Computed values

AM05 predicts that orthorhombic ordered W₀.₅Mo₀.₅ in Cmmm, #65 (-0.8% uniaxial strain along [001]) has a lowest optical phonon frequency at Γ (imaginary shown as negative) of 148.1 cm^-1. PBEsol predicts that calcium carbide-II in C2/c, #15 has a lowest optical phonon frequency at Γ (imaginary shown as negative) of 87.16 cm^-1. PBE+D3(BJ) gives hexagonal gallium(II) sulfide (GaS) in P6̄m2, #187 (+3% biaxial strain in the (0001) plane, other dimensions held) a lowest optical phonon frequency at Γ (imaginary shown as negative) of 20.31 cm^-1. PBEsol gives cubic potassium trifluorostannate(II) (KSnF₃) in Pm3̄m, #221 a lowest optical phonon frequency at Γ (imaginary shown as negative) of -166.2 cm^-1. r2SCAN predicts that SrCl2 in Pnnm (on the lattice of CaCl2) has a lowest optical phonon frequency at Γ (imaginary shown as negative) of -27.58 cm^-1. PET-OMAD-S (machine-learned potential) gives MgSnN2 in R3m (at 7.5 GPa) a lowest optical phonon frequency at Γ (imaginary shown as negative) of 117.3 cm^-1. LDA predicts that monoclinic Ag₂H₂OSe in Pm, #6 (remark: doubtful: it relaxed to a cell whose proportions differ from the given one's by over 8%) has a lowest optical phonon frequency at Γ (imaginary shown as negative) of 55.56 cm^-1. PBEsol predicts that tetragonal calcium zirconate (CaZrO₃) in P4mm, #99 has a lowest optical phonon frequency at Γ (imaginary shown as negative) of 71.63 cm^-1, a ⟨ε∞⟩ of 4.329, a polarization-averaged long-wavelength refractive index of 2.081 and a double refraction (ne − no) of -0.043. In experiments on CaZrO3 (orthorhombic perovskite, Pnma), the refractive index is 2.06 (at 589 nm, greatest principal value). PET-MAD-S 1.6 (machine-learned potential) gives cubic GaAg₂Li in Fm3̄m, #225 a lowest optical phonon frequency at Γ (imaginary shown as negative) of 99.42 cm^-1. LDA gives monoclinic sodium hydrosulfide (NaHS) in P2₁/m, #11 a lowest optical phonon frequency at Γ (imaginary shown as negative) of 80.21 cm^-1. PBE predicts that tetragonal ordered Hf₀.₂Zr₀.₈O₂ in I4/m, #87 has a lowest optical phonon frequency at Γ (imaginary shown as negative) of 102.3 cm^-1. SevenNet-0 (machine-learned potential) gives orthorhombic Zr₂MgO₅ in Cmcm, #63 a lowest optical phonon frequency at Γ (imaginary shown as negative) of 79.29 cm^-1. MACE-MPA-0 (machine-learned potential) gives BiIn2GaO6 in R3 a lowest optical phonon frequency at Γ (imaginary shown as negative) of 97.60 cm^-1. PET-OMat-S (machine-learned potential) gives trigonal Co₈NbAl₂W in P3m1, #156 a lowest optical phonon frequency at Γ (imaginary shown as negative) of -49.82 cm^-1. non-SCC DFTB+LJ (tight binding) predicts that a sheet of MoS2 (+1% uniaxial strain in its plane, at right angles to a shortest lattice vector) has a lowest optical phonon frequency at Γ (imaginary shown as negative) of 479.1 cm^-1. SevenNet-0 (machine-learned potential) gives monoclinic IrRuSr₄O₈ in C2/m, #12 a lowest optical phonon frequency at Γ (imaginary shown as negative) of 39.51 cm^-1. PBE gives fluorite-type nickel disilicide (-1% uniaxial strain along [111]) a lowest optical phonon frequency at Γ (imaginary shown as negative) of 296.1 cm^-1. PBEsol gives hexagonal lead selenide (PbSe) in P6₃/mmc, #194 a lowest optical phonon frequency at Γ (imaginary shown as negative) of 35.24 cm^-1. MACE-MPA-0 (machine-learned potential) predicts that cubic TiNi₄SiO₈ in F4̄3m, #216 (on the lattice of Ni4TiGeO8) has a lowest optical phonon frequency at Γ (imaginary shown as negative) of 131.7 cm^-1. PET-OMat-S (machine-learned potential) predicts that In2GaPSb2 in Imm2 (+1.8% shear strain between [100] and [001]) has a lowest optical phonon frequency at Γ (imaginary shown as negative) of 42.54 cm^-1. PBE predicts that rhombohedral AlGaNP in R3m, #160 has a lowest optical phonon frequency at Γ (imaginary shown as negative) of 116.4 cm^-1. PBEsol gives 2H-silver cobalt oxide in P6₃/mmc, #194 (+2.25% biaxial strain in the (0001) plane) a lowest optical phonon frequency at Γ (imaginary shown as negative) of 43.42 cm^-1. PET-OMat-S+D3(BJ) (machine-learned potential) gives rhombohedral zinc germanium nitride (ZnGeN₂) in R3m, #160 (on the lattice of ZnSiN2) a lowest optical phonon frequency at Γ (imaginary shown as negative) of 86.71 cm^-1. EAM (force field) predicts that CoPtNi6 in P4/mmm has a lowest optical phonon frequency at Γ (imaginary shown as negative) of 114.8 cm^-1. PBEsol gives Li2PNO2 in Cmc21 (+3% biaxial strain in the (010) plane, other dimensions held) a lowest optical phonon frequency at Γ (imaginary shown as negative) of 186.6 cm^-1, a ⟨ε∞⟩ of 2.989 and a polarization-averaged long-wavelength refractive index of 1.729. MACE-MPA-0 (machine-learned potential) predicts that monoclinic SnMgGe₂O₇ in C2, #5 has a lowest optical phonon frequency at Γ (imaginary shown as negative) of 29.43 cm^-1. r2SCAN gives cubic Al₄Sb₃N in P4̄3m, #215 a lowest optical phonon frequency at Γ (imaginary shown as negative) of 79.12 cm^-1. PET-OMat-S (machine-learned potential) predicts that trigonal NbVC in P3m1, #156 has a lowest optical phonon frequency at Γ (imaginary shown as negative) of 183.4 cm^-1. GFN1-xTB (tight binding) gives tetragonal ZrSi₄C₅ in I4̄, #82 a lowest optical phonon frequency at Γ (imaginary shown as negative) of 162.4 cm^-1. r2SCAN predicts that an atomically thin sheet of gallium telluride (GaTe) (+1.5% biaxial strain in its plane) has a lowest optical phonon frequency at Γ (imaginary shown as negative) of 46.27 cm^-1. r2SCAN predicts that vacancy-ordered double perovskite cesium hexabromostannate (on the lattice of Cs2SnCl6) has a lowest optical phonon frequency at Γ (imaginary shown as negative) of 47.67 cm^-1. MACE-MPA-0 (machine-learned potential) gives tetragonal MoBaO₂S in P4/mmm, #123 a lowest optical phonon frequency at Γ (imaginary shown as negative) of -192.6 cm^-1.